Simulation summary

α-cristobalite SiO2(101) slab bearing 4.9 single silanols (≡Si-OH) per square nanometer of surface, band of the symmetric N-C stretch of CH3 bonded to N (the lower in wavenumber of 2 such; one mode per cell) at the reacting site after the step Hf-O-H* + SiH(NMe2)3 → Hf-O-SiH(NMe2)2* + HNMe2 (earlier: HfCl4 binds at O-H and loses Cl as HCl, then H2O replaces the grafted group's Cl with OH, releasing HCl (three times)), lateral cell size 1.6 nm²
functional: DFT (PBEsol)
remark: such values missed their lab check in r2SCAN+rVV10; the product may have lower forms
harmonic frequency ω: 945 1/cm